| Formula | Space group | Method | Maximum on-site magnetic moment [μ_B] | Magnetization [T] | E(lowest non-FM order) − E(FM) [meV per magnetic atom] |
|---|---|---|---|---|---|
| Ti2RuO6 | P4_2/mnm | r2SCAN+U | 1.11 | 0.00 | -13 |